Relaxed structures from a DFT study of interstitial O at the As core of the 30° Shockley partial in BAs (F-43m)

They can include metastable forms and reference structures, such as a clean host or a free molecule. Learned potentials proposed many of the starting structures, and made any amorphous part.

The defect in the dipole's cell (As288B288O, charge +2), relaxed in r2SCAN:
577
Lattice="18.0959 -16.6167 0.8433 17.1672 16.6167 -0.6945 0 0 13.5337" pbc="T T T"
As 10.549 7.952 -0.27
B 12.524 8.635 -0.171
B 24.258 8.64 -0.211
As 12.543 10.72 -0.151
As 14.525 5.18 -0.111
As 20.398 5.18 -0.092
B 16.481 5.866 -0.091
B 22.337 5.877 -0.138
As 16.462 7.94 -0.107
As 22.317 7.94 -0.149
B 18.417 8.625 -0.104
As 18.422 10.698 -0.082
B 14.519 11.398 -0.091
B 20.373 11.384 -0.102
As 18.511 2.415 -0.013
B 14.581 3.106 -0.05
B 20.447 3.11 -0.043
As 14.571 13.475 -0.022
As 20.398 13.455 -0.049
B 16.544 14.168 -0.002
As 16.667 -0.351 0.1
B 12.799 0.335 0.096
B 18.597 0.342 0.075
As 14.824 -3.12 0.21
B 22.659 -2.408 0.226
As 10.903 -0.379 0.18
B 10.94 -2.466 0.273
As 24.708 -5.848 0.374
B 9.05 -5.295 0.409
As 9.05 -3.272 0.408
As 26.688 -3.019 0.42
As 7.088 -5.932 0.498
B 26.681 -5.131 0.469
B 5.169 -2.472 0.599
As 5.21 -0.372 0.719
B 28.707 -2.376 0.77
B 3.327 0.356 0.804
As 34.774 -0.354 0.962
B 32.855 0.352 1.015
As 3.486 2.444 0.956
B 5.442 3.135 0.988
As 5.566 5.208 1.123
As 28.853 -0.298 1.155
B 29.115 3.183 1.295
As 29.14 5.232 1.326
B 7.56 5.873 1.296
As 9.628 2.393 1.407
B 25.253 5.913 1.445
B 9.559 8.659 1.387
As 27.182 2.52 1.488
As 11.558 5.175 1.493
As 23.322 5.195 1.541
As 13.513 7.947 1.538
As 25.239 7.962 1.452
As 21.437 2.422 1.648
B 11.593 3.101 1.559
B 23.363 3.127 1.584
As 17.468 5.177 1.611
B 13.524 5.867 1.559
B 19.416 5.866 1.599
As 19.394 7.936 1.585
B 15.479 8.63 1.58
B 21.342 8.624 1.555
As 15.492 10.708 1.603
As 21.34 10.688 1.572
B 17.455 11.394 1.619
As 8.08 -0.537 1.75
B 21.537 0.349 1.732
As 15.576 2.414 1.669
B 17.521 3.105 1.665
As 17.498 13.47 1.682
B 19.456 14.165 1.669
B 17.743 -13.474 1.835
As 13.749 -0.36 1.819
As 19.603 -0.348 1.767
As 25.4 -0.297 1.752
B 9.887 0.344 1.827
B 15.68 0.341 1.782
As 15.789 -14.173 1.854
As 17.795 -11.4 1.904
B 19.755 -10.71 1.915
As 19.778 -8.634 1.946
B 15.867 -7.946 1.948
As 15.853 -5.876 1.94
B 17.8 -5.185 1.927
As 17.755 -3.113 1.88
B 13.84 -2.433 1.899
B 19.701 -2.421 1.875
B 13.915 -10.701 1.959
As 13.921 -8.637 1.981
B 21.741 -7.946 1.986
As 21.738 -5.868 1.973
B 11.945 -5.208 2.002
B 23.701 -5.173 2.036
As 11.912 -3.137 1.967
As 23.669 -3.093 1.967
B 25.622 -2.36 2.022
As 25.682 -8.652 2.124
B 10.023 -7.979 2.082
As 10.014 -5.927 2.092
B 8.065 -2.55 2.087
As 27.675 -5.857 2.205
B 6.117 -5.248 2.212
As 6.127 -3.193 2.246
B 27.167 0.568 2.176
B 29.661 -5.196 2.372
As 29.706 -3.114 2.449
B 6.311 0.337 2.368
B 31.707 -2.442 2.519
As 2.386 -0.356 2.49
B 0.465 0.351 2.543
As 6.408 2.422 2.611
As 31.903 -0.356 2.691
B 30.023 0.348 2.778
As 30.08 2.451 2.93
B 8.395 3.033 2.881
As 8.543 5.145 3.02
B 28.169 5.921 3.038
B 26.21 3.284 3.14
As 26.208 5.289 3.133
B 10.535 5.842 3.144
As 10.547 7.945 3.115
B 22.344 5.875 3.244
As 22.32 7.939 3.234
B 12.522 8.634 3.215
B 24.266 8.63 3.171
As 12.54 10.722 3.236
As 12.616 2.397 3.308
As 24.327 2.457 3.28
B 14.57 3.103 3.335
B 20.453 3.108 3.338
As 14.521 5.177 3.271
As 20.403 5.179 3.29
B 16.479 5.865 3.293
As 16.462 7.94 3.276
B 18.418 8.627 3.279
As 18.427 10.702 3.3
B 14.516 11.398 3.296
B 20.382 11.39 3.281
As 20.42 13.465 3.333
B 24.365 0.367 3.392
As 18.517 2.415 3.367
As 14.564 13.476 3.369
B 16.536 14.168 3.388
As 18.696 -14.174 3.519
B 20.668 -13.476 3.53
As 16.683 -0.35 3.477
As 22.48 -0.337 3.462
B 12.744 0.329 3.5
B 18.617 0.342 3.452
B 14.846 -13.466 3.571
As 14.88 -11.396 3.631
As 20.727 -11.401 3.607
B 16.829 -10.707 3.607
As 16.843 -8.635 3.635
B 18.797 -7.946 3.636
As 18.786 -5.873 3.627
B 14.871 -5.192 3.633
B 20.74 -5.184 3.647
As 14.829 -3.122 3.59
As 20.696 -3.111 3.592
B 16.766 -2.424 3.561
B 22.644 -2.408 3.613
As 10.806 -0.373 3.59
B 22.701 -10.718 3.662
As 11.004 -8.65 3.749
As 22.729 -8.635 3.693
B 12.946 -7.953 3.684
As 12.932 -5.89 3.679
B 10.924 -2.447 3.662
B 24.704 -7.954 3.792
As 24.712 -5.856 3.761
B 9.027 -5.232 3.796
As 9.012 -3.161 3.798
As 26.703 -3.035 3.797
As 7.087 -5.928 3.882
B 26.688 -5.14 3.851
B 5.211 -2.467 3.983
B 27.228 0.563 4.002
O 8.637 2.19 3.973
B 28.735 -2.394 4.132
As 5.355 -0.376 4.084
B 3.42 0.346 4.173
As 34.749 -0.354 4.372
As 28.987 -0.322 4.418
B 32.824 0.351 4.428
As 3.559 2.433 4.368
B 5.56 3.111 4.404
As 5.592 5.189 4.517
B 29.134 3.191 4.645
As 27.213 2.512 4.72
As 29.145 5.237 4.7
B 7.578 5.843 4.69
B 9.562 8.657 4.774
As 11.553 5.164 4.883
As 23.319 5.196 4.933
B 13.524 5.859 4.943
B 25.251 5.915 4.856
As 13.513 7.941 4.921
As 25.238 7.963 4.854
B 21.341 8.621 4.937
As 25.526 -0.283 5.013
As 15.581 2.412 5.049
As 21.432 2.422 5.04
B 11.664 3.084 4.99
B 17.524 3.105 5.045
B 23.357 3.129 4.975
As 17.47 5.177 4.992
B 19.417 5.865 4.98
As 19.394 7.935 4.967
B 15.479 8.626 4.962
As 15.494 10.704 4.985
As 21.338 10.685 4.957
B 17.458 11.392 5
B 19.463 14.165 5.047
B 21.516 0.348 5.14
As 17.504 13.468 5.06
As 15.783 -14.173 5.246
B 17.74 -13.473 5.227
As 13.771 -0.364 5.185
As 19.592 -0.348 5.169
B 15.693 0.339 5.152
As 17.794 -11.4 5.29
B 13.918 -10.697 5.338
B 19.756 -10.709 5.302
As 19.779 -8.633 5.331
B 15.867 -7.945 5.332
As 15.852 -5.876 5.325
B 17.798 -5.185 5.311
As 11.92 -3.148 5.342
As 17.753 -3.113 5.265
As 23.682 -3.082 5.344
B 13.846 -2.437 5.277
B 19.697 -2.421 5.262
As 9.828 2.218 5.272
As 13.922 -8.635 5.364
B 21.744 -7.945 5.371
As 21.742 -5.865 5.356
B 11.949 -5.215 5.376
B 23.708 -5.167 5.416
B 25.647 -2.347 5.385
B 9.9 0.203 5.4
As 25.693 -8.669 5.52
B 10.024 -7.982 5.454
As 10.016 -5.933 5.454
As 27.673 -5.856 5.592
B 6.114 -5.255 5.6
As 6.12 -3.203 5.648
B 8.053 -2.561 5.562
B 29.655 -5.191 5.762
As 29.692 -3.104 5.844
As 2.417 -0.357 5.85
B 6.259 0.343 5.838
B 31.688 -2.435 5.91
B 0.497 0.352 5.906
As 8.058 -0.562 5.951
As 31.806 -0.343 6.106
As 6.564 2.4 6.124
B 29.854 0.38 6.2
As 30.03 2.463 6.32
As 8.586 5.135 6.447
B 28.174 5.908 6.419
B 26.271 3.116 6.511
As 26.241 5.199 6.51
B 10.557 5.852 6.541
As 10.554 7.95 6.499
B 8.605 3.034 6.611
B 22.337 5.876 6.629
As 22.316 7.938 6.618
B 12.527 8.634 6.597
B 24.257 8.637 6.555
As 12.544 10.719 6.616
B 24.514 0.379 6.74
As 12.672 2.391 6.733
As 24.35 2.439 6.654
B 14.605 3.104 6.732
B 20.446 3.11 6.723
As 14.528 5.178 6.658
As 20.398 5.18 6.674
B 16.484 5.866 6.676
As 16.463 7.94 6.66
B 18.418 8.626 6.663
As 18.424 10.699 6.685
B 14.52 11.398 6.675
B 20.376 11.385 6.665
As 14.571 13.475 6.745
As 20.404 13.458 6.719
As 22.56 -0.338 6.822
B 18.598 0.341 6.841
As 18.511 2.415 6.752
B 16.544 14.168 6.764
As 18.712 -14.174 6.897
B 20.684 -13.477 6.911
B 16.762 -2.425 6.946
As 16.669 -0.352 6.866
B 12.827 0.314 6.882
B 14.822 -13.473 6.958
As 14.872 -11.399 7.015
As 20.735 -11.403 6.989
B 16.825 -10.71 6.991
B 22.711 -10.726 7.046
As 16.842 -8.635 7.018
B 18.797 -7.946 7.019
As 18.787 -5.871 7.009
B 14.868 -5.193 7.018
B 20.744 -5.182 7.029
As 14.826 -3.123 6.977
As 20.703 -3.106 6.972
B 22.658 -2.408 6.992
As 10.959 -0.461 7.011
As 10.998 -8.651 7.132
As 22.733 -8.64 7.076
B 12.943 -7.957 7.068
As 12.927 -5.893 7.064
As 24.71 -5.854 7.144
B 10.963 -2.518 7.068
B 24.706 -7.952 7.175
B 9.053 -5.309 7.176
B 26.682 -5.133 7.236
As 9.058 -3.291 7.18
As 26.688 -3.02 7.187
As 7.089 -5.937 7.265
B 5.179 -2.469 7.369
B 28.706 -2.377 7.536
As 5.235 -0.365 7.493
B 3.347 0.356 7.579
As 34.775 -0.354 7.728
B 32.856 0.352 7.781
As 3.552 2.439 7.754
B 5.565 3.113 7.811
As 28.852 -0.299 7.921
As 5.596 5.192 7.907
B 29.113 3.183 8.061
As 29.138 5.233 8.093
B 7.581 5.856 8.081
B 25.253 5.912 8.211
As 25.238 7.96 8.219
B 9.565 8.66 8.155
As 27.18 2.52 8.254
As 11.568 5.171 8.27
As 23.321 5.194 8.307
B 13.531 5.866 8.33
As 13.516 7.946 8.306
B 15.48 8.63 8.347
B 21.342 8.622 8.321
As 21.34 10.685 8.339
As 9.671 2.356 8.354
As 15.592 2.411 8.447
As 21.437 2.422 8.415
B 11.628 3.09 8.365
B 17.53 3.105 8.436
B 23.363 3.127 8.35
As 17.471 5.177 8.379
B 19.418 5.866 8.366
As 19.395 7.935 8.352
As 15.493 10.708 8.37
B 17.455 11.394 8.385
As 17.498 13.47 8.447
B 19.455 14.164 8.435
As 8.097 -0.572 8.527
As 19.604 -0.348 8.534
As 25.399 -0.297 8.519
B 21.537 0.349 8.499
As 15.79 -14.173 8.619
B 17.746 -13.474 8.601
As 17.756 -3.113 8.647
B 19.701 -2.42 8.641
As 13.771 -0.369 8.601
B 9.916 0.292 8.623
B 15.695 0.338 8.556
As 17.797 -11.4 8.67
B 13.913 -10.7 8.725
B 19.758 -10.711 8.682
As 13.92 -8.637 8.748
As 19.779 -8.634 8.713
B 15.866 -7.946 8.715
As 15.853 -5.877 8.707
As 21.738 -5.869 8.739
B 17.799 -5.185 8.693
As 23.668 -3.093 8.732
B 13.849 -2.443 8.673
B 10.024 -7.984 8.85
B 21.743 -7.948 8.752
B 11.954 -5.229 8.776
B 23.701 -5.172 8.801
As 11.929 -3.171 8.75
B 25.621 -2.359 8.788
As 25.694 -8.66 8.901
As 10.017 -5.936 8.861
B 8.071 -2.577 8.859
B 27.166 0.569 8.942
As 27.677 -5.855 8.972
B 6.117 -5.254 8.979
As 6.128 -3.201 9.015
B 29.662 -5.195 9.139
As 29.706 -3.114 9.215
B 6.343 0.319 9.168
B 31.707 -2.441 9.285
As 2.386 -0.357 9.254
B 0.465 0.351 9.306
As 31.901 -0.356 9.455
B 30.022 0.348 9.543
As 6.553 2.389 9.513
As 30.078 2.451 9.695
As 8.576 5.141 9.824
B 28.169 5.92 9.806
B 8.574 3.029 9.896
B 26.21 3.284 9.907
As 26.207 5.289 9.901
B 10.552 5.854 9.921
As 10.551 7.953 9.883
B 24.266 8.627 9.939
As 24.327 2.457 10.047
As 14.526 5.177 10.042
B 22.344 5.874 10.011
As 16.463 7.94 10.043
As 22.32 7.937 10.001
B 12.525 8.637 9.982
B 18.418 8.626 10.046
As 12.541 10.724 10.003
B 20.38 11.387 10.047
As 12.634 2.4 10.096
As 18.522 2.415 10.137
B 14.584 3.102 10.11
B 20.457 3.108 10.107
As 20.404 5.179 10.057
B 16.482 5.865 10.061
As 18.426 10.7 10.067
B 14.516 11.399 10.063
As 14.563 13.477 10.135
As 20.415 13.461 10.099
As 16.691 -0.352 10.249
As 22.48 -0.337 10.228
B 18.623 0.342 10.222
B 24.365 0.367 10.159
B 16.535 14.168 10.153
As 18.699 -14.174 10.281
B 14.842 -13.466 10.334
B 20.675 -13.475 10.294
B 16.77 -2.425 10.331
B 12.749 0.328 10.271
As 14.879 -11.396 10.396
As 20.731 -11.4 10.372
B 16.827 -10.706 10.371
B 22.707 -10.72 10.429
As 16.842 -8.634 10.401
B 18.795 -7.945 10.401
As 18.785 -5.871 10.393
B 14.874 -5.195 10.403
B 20.74 -5.183 10.412
As 14.835 -3.125 10.363
As 20.696 -3.11 10.358
B 10.931 -2.469 10.432
B 22.644 -2.407 10.379
As 10.817 -0.403 10.36
As 11.004 -8.652 10.518
As 22.731 -8.635 10.458
B 12.947 -7.958 10.455
As 12.936 -5.898 10.453
As 24.712 -5.852 10.525
B 24.704 -7.948 10.557
As 7.087 -5.932 10.65
B 9.028 -5.24 10.565
B 26.688 -5.138 10.616
As 9.015 -3.174 10.569
As 26.703 -3.033 10.564
B 5.203 -2.476 10.749
B 27.228 0.563 10.769
B 28.735 -2.394 10.898
As 5.338 -0.389 10.854
B 3.409 0.345 10.935
As 34.746 -0.355 11.134
As 3.546 2.433 11.129
As 28.987 -0.322 11.184
B 32.822 0.352 11.191
B 5.545 3.111 11.189
As 5.591 5.195 11.285
B 29.134 3.19 11.412
As 27.213 2.512 11.487
As 29.145 5.236 11.467
B 7.574 5.864 11.458
B 9.562 8.664 11.539
As 11.556 5.167 11.649
B 25.251 5.915 11.624
As 25.238 7.963 11.622
As 9.616 2.357 11.65
B 11.594 3.084 11.727
B 23.358 3.129 11.743
As 23.319 5.196 11.7
B 13.524 5.862 11.711
B 19.418 5.865 11.748
As 13.513 7.943 11.688
As 19.394 7.934 11.734
B 15.479 8.627 11.73
B 21.34 8.62 11.704
As 21.336 10.683 11.724
As 25.526 -0.282 11.78
As 15.586 2.414 11.82
As 21.434 2.422 11.809
B 17.527 3.105 11.814
As 17.471 5.177 11.761
As 15.493 10.704 11.752
B 17.456 11.392 11.767
As 17.5 13.467 11.826
B 19.458 14.162 11.812
As 19.594 -0.348 11.938
B 15.694 0.34 11.921
B 21.518 0.348 11.909
As 15.777 -14.173 12.006
B 17.73 -13.472 11.983
As 17.755 -3.114 12.035
B 13.846 -2.435 12.046
B 19.698 -2.421 12.03
As 13.77 -0.361 11.955
B 9.798 0.303 12.036
As 17.791 -11.398 12.053
B 13.918 -10.698 12.106
B 19.752 -10.705 12.063
As 13.923 -8.637 12.134
As 19.777 -8.629 12.095
B 15.868 -7.946 12.1
B 21.741 -7.94 12.133
As 15.853 -5.877 12.094
As 21.74 -5.861 12.12
B 11.95 -5.214 12.148
B 17.799 -5.186 12.079
As 11.919 -3.146 12.113
As 23.682 -3.079 12.11
B 10.024 -7.981 12.223
As 10.017 -5.932 12.225
B 23.707 -5.163 12.181
B 25.647 -2.346 12.151
As 25.69 -8.654 12.281
B 8.041 -2.558 12.322
As 27.673 -5.852 12.358
B 6.112 -5.258 12.367
As 6.113 -3.208 12.414
B 29.655 -5.189 12.528
As 29.693 -3.103 12.61
As 2.405 -0.36 12.612
B 6.223 0.339 12.602
B 31.688 -2.434 12.677
As 8.029 -0.551 12.688
B 0.487 0.352 12.668
As 31.807 -0.342 12.872
As 6.502 2.406 12.892
B 29.855 0.38 12.967
As 30.031 2.463 13.087
B 8.552 3.048 13.205
As 8.562 5.151 13.194
B 28.175 5.909 13.187
B 26.272 3.116 13.279
As 26.242 5.2 13.278
B 10.544 5.856 13.299
As 24.351 2.439 13.422
B 24.515 0.379 13.508
As 12.632 2.406 13.462
As 22.562 -0.337 13.59
As 18.689 -14.172 13.651
B 14.822 -13.473 13.724
B 20.645 -13.472 13.657
As 20.723 -11.398 13.748
As 20.704 -3.106 13.74
B 16.761 -2.424 13.714
As 14.872 -11.4 13.782
B 16.824 -10.71 13.757
B 22.696 -10.709 13.803
As 16.842 -8.636 13.785
As 22.726 -8.629 13.836
B 12.942 -7.955 13.837
B 18.797 -7.946 13.786
As 12.926 -5.889 13.833
As 18.788 -5.871 13.777
B 14.867 -5.192 13.785
B 20.744 -5.181 13.796
As 10.998 -8.651 13.9
B 24.7 -7.941 13.937
